Within PET-OMat-S (machine-learned potential), As4 Ge1 Hg2 Sn1 in I$\bar{4}$, No. 82 (remark: metallic, and in good metals electrons carry most of the heat; the lattice part leaves out scattering by electrons, so may be too high) is found to have a lowest zone-center optical phonon frequency (negative if imaginary) of 20.20 cm-1, a mean phonon thermal conductivity κ$_{ph}$ at a temperature of 300 K of 1.020 W m-1 K-1, a lattice thermal conductivity perpendicular to the c axis at 300 K of 1.035 W m-1 K-1, a c-axis lattice thermal conductivity at 300 K of 0.992 W m-1 K-1 and a Tr(κ$_L$)/3 at 300 K with zero isotopic mass variance of 1.025 W m-1 K-1.
Within DFT (LDA), the iron sulfide FeS in P4/nmm, No. 129 (+2% uniaxial deformation along [100]) is found to have a lowest zone-center optical phonon frequency (negative if imaginary) of 263.0 cm-1.
InLaPt$_2$Al$_2$ intermetallic in P$\bar{3}$m1, No. 164 was studied in rev-vdW-DF2, where its lowest zone-center optical phonon frequency (negative if imaginary) equals 65.80 cm-1.
Within DFT-r2SCAN, the rubidium thallium niobium selenide RbTl$_2$NbSe$_4$ in I$\bar{4}$2m, No. 121 is found to have a lowest zone-center optical phonon frequency (negative if imaginary) of 25.81 cm-1, an ε$_∞$ (isotropic average) of 5.949, an orientationally averaged refractive index in the long-wavelength limit of 2.439 and a Δn (n$_e$ − n$_o$) of -0.373.
the gallium aluminum nitride Ga$_3$AlN$_4$ in I$\bar{4}$2m, No. 121 was studied in DFT-PBEsol, where its lowest zone-center optical phonon frequency (negative if imaginary) equals 201.7 cm-1.
Ir$_3$In$_2$Al intermetallic in P4/mmm, No. 123 ((001)-plane biaxial strain: +3.6%, cell clamped out of plane) was studied in PET-OMat-S (machine-learned potential), where its lowest zone-center optical phonon frequency (negative if imaginary) equals 39.89 cm-1.
Within SevenNet-0 (machine-learned potential), Pt$_7$Ni$_2$ intermetallic in P$\bar{3}$1m, No. 162 ((11$\bar{2}$0)-plane biaxial strain: +2.4%, cell clamped out of plane) is found to have a lowest zone-center optical phonon frequency (negative if imaginary) of 39.42 cm-1.
Within DFT-HSE06, the cesium rubidium sodium phosphide Cs$_3$RbNa$_2$P$_2$ in P3m1, No. 156 (remark: doubtful: it relaxed to a cell whose proportions differ from the given one's by over 8%) is found to have a lowest zone-center optical phonon frequency (negative if imaginary) of 16.97 cm-1.
Within DFT-r2SCAN, SrCaAg4S4 in C2/m (on the lattice of BaCaAg4S4) is found to have a lowest zone-center optical phonon frequency (negative if imaginary) of 35.07 cm-1.
the calcium iridium oxide CaIr$_2$O$_6$ in P$\bar{3}$1m, No. 162 was studied in DFT-HSE06 (remark: doubtful: the result may have an error that comes from the set-up or the analysis), where its lowest zone-center optical phonon frequency (negative if imaginary) equals -2188 cm-1.
As1 Ga3 P2 in P6$_3$mc, No. 186 was studied in DFT-PBEsol, where its lowest zone-center optical phonon frequency (negative if imaginary) equals 41.76 cm-1, its mean phonon thermal conductivity κ$_{ph}$ at a temperature of 300 K equals 38.46 W m-1 K-1, its lattice thermal conductivity perpendicular to the c axis at 300 K equals 43.57 W m-1 K-1, its c-axis lattice thermal conductivity at 300 K equals 28.25 W m-1 K-1 and its Tr(κ$_L$)/3 at 300 K with zero isotopic mass variance equals 39.79 W m-1 K-1.
KZrAsO5 in C2/c was studied in SevenNet-l3i5 (machine-learned potential), where its lowest zone-center optical phonon frequency (negative if imaginary) equals 68.57 cm-1.
K3 S3 Sb1 in R3m, No. 160 was studied in SevenNet-0 (machine-learned potential), where its lowest zone-center optical phonon frequency (negative if imaginary) equals 49.28 cm-1.
Within DFT-HSE06, Sc3Ti3Ru2Al4 in I4/mmm is found to have a lowest zone-center optical phonon frequency (negative if imaginary) of 125.7 cm-1.
Within MACE-MPA-0 (machine-learned potential), the cesium tantalum bismuth oxide Cs$_3$Ta$_2$BiO$_9$ in P$\bar{3}$m1, No. 164 is found to have a lowest zone-center optical phonon frequency (negative if imaginary) of -61.27 cm-1.
Within DFT-r2SCAN, Al1 As1 B3 N3 in Cm, No. 8 is found to have a lowest zone-center optical phonon frequency (negative if imaginary) of 204.1 cm-1.
Mn2CoGe in F-43m (+3% shear strain between [110] and [001]) was studied in DFT-PBEsol (remark: doubtful), where its lowest zone-center optical phonon frequency (negative if imaginary) equals 209.6 cm-1.
Within DFT-HSE06, Ba$_4$ZnCd intermetallic in Cmmm, No. 65 is found to have a lowest zone-center optical phonon frequency (negative if imaginary) of 41.91 cm-1.
LiAg$_3$ intermetallic in Pm$\bar{3}$m, No. 221 was studied in rVV10, where its lowest zone-center optical phonon frequency (negative if imaginary) equals 97.84 cm-1.
Ga6AlP5As2 in R3m was studied in PET-OMat-S (machine-learned potential), where its lowest zone-center optical phonon frequency (negative if imaginary) equals 40.55 cm-1, its mean phonon thermal conductivity κ$_{ph}$ at a temperature of 300 K equals 30.79 W m-1 K-1, its lattice thermal conductivity perpendicular to the c axis at 300 K equals 34.93 W m-1 K-1, its c-axis lattice thermal conductivity at 300 K equals 22.52 W m-1 K-1 and its Tr(κ$_L$)/3 at 300 K with zero isotopic mass variance equals 31.66 W m-1 K-1.
Sr2AlO4 in I4/mmm was studied in DFT-r2SCAN, where its lowest zone-center optical phonon frequency (negative if imaginary) equals 127.0 cm-1.
MnPt$_5$ intermetallic in Cmmm, No. 65 ((010)-plane biaxial strain: +2%, cell clamped out of plane) was studied in DFT-PBEsol, where its lowest zone-center optical phonon frequency (negative if imaginary) equals 91.11 cm-1.
WNi3Cu2 in P4/mmm was studied in PET-OMat-S (machine-learned potential), where its lowest zone-center optical phonon frequency (negative if imaginary) equals 94.27 cm-1.
Br1 Ca3 Cl2 Sb1 in P4/mmm, No. 123 was studied in r2SCAN+D4, where its lowest zone-center optical phonon frequency (negative if imaginary) equals 42.46 cm-1, its ε$_∞$ (isotropic average) equals 4.300 and its orientationally averaged refractive index in the long-wavelength limit equals 2.074.
Within PET-OMat-S (machine-learned potential), D022 NbAl$_3$ (-1.5% strain along the [100] axis, no transverse cell relaxation) is found to have a lowest zone-center optical phonon frequency (negative if imaginary) of 177.0 cm-1.
Ta$_4$NiIr$_7$ intermetallic in C2/m, No. 12 (ε$_{biax}$ = +1% in the (001) plane) was studied in PET-OMat-S (machine-learned potential), where its lowest zone-center optical phonon frequency (negative if imaginary) equals 58.49 cm-1.
Cd3 S2 Te4 Zn3 in P3m1, No. 156 was studied in MACE-MPA-0 (machine-learned potential), where its lowest zone-center optical phonon frequency (negative if imaginary) equals 20.51 cm-1.
Within DFT-PBEsol, As2 B1 Ga1 in R3m, No. 160 (under 2.5 GPa pressure) is found to have a lowest zone-center optical phonon frequency (negative if imaginary) of 78.73 cm-1.
Within DFT-r2SCAN, NbIr intermetallic in P4/mmm, No. 123 (ε$_{biax}$ = +0.8% in the (110) plane) is found to have a lowest zone-center optical phonon frequency (negative if imaginary) of 142.1 cm-1.
Experiment gives RbScS2O8 (phase not stated) a refractive index of 1.549 (single crystal, at 589 nm, least principal value). Within r2SCAN+D3(BJ)-ATM, RbScS2O8 in P-3m1 is found to have a lowest zone-center optical phonon frequency (negative if imaginary) of -89.22 cm-1, an ε$_∞$ (isotropic average) of 2.517, an orientationally averaged refractive index in the long-wavelength limit of 1.587 and a Δn (n$_e$ − n$_o$) of -0.042.
Within SevenNet-l3i5 (machine-learned potential), MnNi$_7$ intermetallic in Fm$\bar{3}$m, No. 225 is found to have a lowest zone-center optical phonon frequency (negative if imaginary) of 107.4 cm-1.
Within DFT-r2SCAN, the sodium tin gallium fluoride NaSnGaF$_6$ in P312, No. 149 is found to have a lowest zone-center optical phonon frequency (negative if imaginary) of -27.46 cm-1, an ε$_∞$ (isotropic average) of 2.574, an orientationally averaged refractive index in the long-wavelength limit of 1.604 and a Δn (n$_e$ − n$_o$) of 0.012.